Computed values

Ta2V (Cmmm) | r2SCAN+rVV10 | formation energy per atom: 0.0 eV atom⁻¹
FeIMnSe2 (C2/m) | r2SCAN+rVV10 | formation energy per atom: -0.6 eV atom⁻¹
CCr3Zn3 (Fd-3m) | r²SCAN | bulk modulus B: 139 GPa
fluorite-type SrCl2 (Fm-3m), (111) surface | r²SCAN | IP: 7.6 eV
Cu6O8Zn (Fm-3m) | r²SCAN | bulk modulus B: 152 GPa
Fe17Ti7O32 (P1) | r2SCAN+U | average volume per atom: 11 Å³ per atom
K4MoO4 (P-421c) | r²SCAN | formation energy per atom: -1.7 eV atom⁻¹
B2S (102) surface (I41/amd) | r²SCAN | E_surf: 1.6 J/m^2
FeIrY (Imma) | r2SCAN with spin-orbit coupling in second variation | μ_orb of the most magnetic atom (r2SCAN): 0.092 Bohr magnetons
Bi2O7Ru (P1) | r2SCAN+rVV10 | net magnetization: 0.0 μB per atom
CrLiN2 (I-42d), double counting: following, bands: r2scan, kelvin: 600 | r2SCAN+DMFT at 600 K | magnetic-ion PDOS normalized to the total DOS at the poorer DMFT gap edge (0 when the gap is absent or determined by a wide band): 0.00 %
Pb2CrO5 (C2/m), (110) surface, no spin | r2SCAN+rVV10 | E_surf: 0.5 J/m^2
NbF (C2/m) | r²SCAN | average volume per atom: 17 Å³ per atom
Ca2F8IrPt (C2/m) | HSE | average volume per atom: 15 Å³ per atom
BaBiCuF7 (C2/m) | r²SCAN | average volume per atom: 14 Å³ per atom
Fe2MnNi3O8 (Imma) | HSE | largest site-resolved magnetic moment: 3.73 Bohr magnetons | μ0M: 0.00 T | energy of the lowest non-ferromagnetic order relative to the ferromagnetic state: -121 meV per magnetic atom
In4As2Se3 (Cc) | r2SCAN+rVV10 | average volume per atom: 29 Å³ per atom
La2SiN2S2 (P-1) | r2SCAN+rVV10 | formation energy per atom: -1.9 eV atom⁻¹
BiCo2Hf (Fm-3m), compare: mixture | PBEsol against the same mixture relaxed again | ΔE vs. competing-phase mixture (PBEsol): 291 meV/atom
Pd2S (I41/a) | r2SCAN+rVV10 | mass density: 8.74 g/cm³ | energy above the convex hull of competing phases: 57 meV/atom | cohesive energy Ec: 4.28 eV atom⁻¹ | total density of states (TDOS) at EF: 0.47 per eV per atom
NaO6RuSrTi (F-43m) | r²SCAN | mass density: 5.09 g/cm³ | cohesive energy Ec: 5.51 eV atom⁻¹ | total density of states (TDOS) at EF: 0.053 per eV per atom
NY3 (C2/m) | r²SCAN | net magnetization: 0.0 μB per atom
NdNi2SbO6 (P-1) | r2SCAN+U+rVV10 | average volume per atom: 12 Å³ per atom
Ba3Na2O8Pd4 (Pm) | r²SCAN | formation energy per atom: -1.6 eV atom⁻¹